Simulation summary

- ferroelectric LiNbO3 (space group R3c): DFT (r2SCAN) ΔH$_f$ -2.8 eV per atom [lab value: formation enthalpy = -1338 kJ/mol]
- Na3Mn2SbO6 (space group C2/m): DFT (r2SCAN) ΔH$_f$ -1.9 eV per atom
- PdICl (space group No. 14): r2SCAN+rVV10 ΔH$_f$ -0.4 eV per atom
- Zr$_3$Rh$_2$PtSn$_3$ (space group No. 44): DFT (r2SCAN) ΔH$_f$ -0.9 eV per atom
- In2W3O12 (space group R3): DFT (PBE) ΔH$_f$ -2.0 eV per atom
- LiNbVO$_3$ (space group No. 186): DFT (r2SCAN) ΔH$_f$ -2.4 eV per atom
- Mn$_3$Ru (space group No. 63): DFT (r2SCAN) ΔH$_f$ -0.1 eV per atom
- La3MgN (space group Pm-3m): DFT (r2SCAN) ΔH$_f$ -0.7 eV per atom
- CsW$_2$O$_6$ (space group No. 74): r2SCAN+U ΔH$_f$ -2.3 eV per atom
- Mn2SiO4 (space group Fddd): r2SCAN+U ΔH$_f$ -2.5 eV per atom [lab value: Mn2SiO4 (tephroite, Pnma): formation enthalpy = -1678.5 kJ/mol (298 K)]
- rhombohedral Sb$_2$Te$_3$ (space group No. 166): r2SCAN+rVV10 ΔH$_f$ -0.1 eV per atom [lab value: formation enthalpy = -56.5 kJ/mol, or -0.117 eV/atom (rhombohedral, 298 K)]
- K$_2$Mn$_3$S$_4$ (space group No. 72): r2SCAN+rVV10 ΔH$_f$ -1.3 eV per atom